Task: estimate the PBE+D3(BJ) result for Hg_Al (site 1 of 4) in InAl2N3 [P3m1, trigonal] (substitution level 1/12) (remark: doubtful: a missing or small moment may come from starting with too little spin, or none).
Answer: net spin moment of the cell 0.000 μB and largest spin moment on one atom 0.000 μB

Task: estimate the PBEsol result for the (11-20) surface plane of Si3C [R3m, rhombohedral] (thickness t = 8.2 Å).
Answer: work function 4.68 eV

Task: estimate the revPBE result for the (11-20) surface plane of CuPt-ordered GaAs0.5Sb0.5 (thickness t = 8.3 Å).
Answer: electron affinity 3.63 eV

Q: What does r2SCAN give for V_Si^{0} (next to 3 Mo, 5 Si and 2 W) in W2MoSi6 [C2/m, monoclinic] (27 atoms/cell)?
A: The density of states within about 0.4 eV of the Fermi level is 0.337 states/eV per atom.

Task: estimate the LDA result for the (100) surface plane of lautite (CuAsS) (thickness t = 5.6 Å).
Answer: calculated smallest direct gap 0.337 eV

Q: What does SevenNet-0 (machine-learned potential) give for a neutral Al-on-P antisite in Al2PSb [P-4m2] (32-atom cell, from the pure elements)?
A: The formation energy is 2.41 eV.

Q: What does PBE give for N substituting for O in Na2MgC2O6 [R-3] (1 in 24)?
A: The calculated widest gap near the Fermi level is 2.824 eV and the calculated gap between filled and empty levels is 1.555 eV.

Task: estimate the PBEsol result for the (11-20) surface plane of WC-type NbN (thickness t = 5.9 Å).
Answer: work function 4.09 eV
When NbN (phase not stated) is measured, the work function is 3.92 eV.

Q: What does PBEsol+D3(BJ) give for the (11-20) surface plane of ordered Cd0.5Zn0.5Se [P3m1, trigonal] (thickness t = 6.2 Å)?
A: The electron affinity is 3.98 eV.

Q: What does PBE+D3(BJ) give for ordered AlP0.5As0.5 [R3m, rhombohedral]?
A: The volume is 21.5 Å³/atom.

Q: What does PET-OMAD-S (machine-learned potential) give for ordered GaAlSe2.5S0.5 [Cm, monoclinic]?
A: The shear modulus (Hill average) is 23.57 GPa, the Young's modulus (Hill average) is 61.45 GPa, the highest zone-centre vibration of the computed cell is 426.6 cm⁻¹, the energy of mixing from GaAlS3 and GaAlSe3 in the Cm structure is 3.409 meV/atom, the Poisson's ratio (Hill average) is 0.304 and the longitudinal speed of sound in a polycrystal is 4.181 km/s.

Task: estimate the PBE result for LiAg [R-3m].
Answer: lattice constant a 4.492 Å, lattice constant c 5.500 Å, density 5.950 g/cm³, mean distance to the nearest neighbour 2.750 Å and mean distance from Li to its 8 nearest neighbours 2.751 Å
In the lab, LiAg (CsCl type, Pm-3m) shows a density of 5.99 g/cm³.